Calculated properties

DFT-PBEsol gives Ce₂Sr₃BaO₆ (space group C2, No. 5) a magnetic moment of 0.17 μB per atom.
DFT-HSE06 gives Cu4Ni2SiGeO10 (space group Cm) (+2.25% uniaxial strain along [001]) a magnetic moment of 0.44 μB per atom.
DFT-r2SCAN gives Ba5Mn5O13 (space group P4/m) a magnetic moment of 0.83 μB per atom.
vdW-DF-cx gives ZnRu (space group Pm-3m, No. 221) (remark: doubtful) a magnetic moment of 0.29 μB per atom.
GAM predicts that L12 Mn₃Ge (space group Pm-3m, No. 221) (biaxially strained by -0.8% in the (111) plane) has a magnetic moment of 2.70 μB per atom. Experimentally, unstrained Mn3Ge (D0_22, I4/mmm) has a saturation moment per atom of 0.23 μB (298 K, composition Mn3.4Ge).
DFT-PBEsol gives Ni₂Co₂Fe₃Mn (space group Amm2, No. 38) (under 20 GPa pressure) a magnetic moment of 1.01 μB per atom.
DFT-PBEsol predicts that Mn2IrCo2NiAl2 (space group Imma) has a magnetic moment of 1.10 μB per atom.
DFT-r2SCAN predicts that Cr₅Te₄ (space group I4/m, No. 87) (remark: doubtful) has a magnetic moment of 0.23 μB per atom.
DFT-PBEsol gives Pd₄Co₂FeMn (space group Pmm2, No. 25) (constrained to the MnFeCo₂Ni₄ lattice) a magnetic moment of 1.20 μB per atom.
DFT-r2SCAN predicts that Mn2IrRu2PtAl2 (space group P-4m2) has a magnetic moment of 0.90 μB per atom.
DFT-PBEsol gives MoRbBr₆ (space group R-3m, No. 166) a magnetic moment of 0.12 μB per atom.
DFT-r2SCAN predicts that Ni₇Ta (space group Fm-3m, No. 225) has a magnetic moment of 0.28 μB per atom.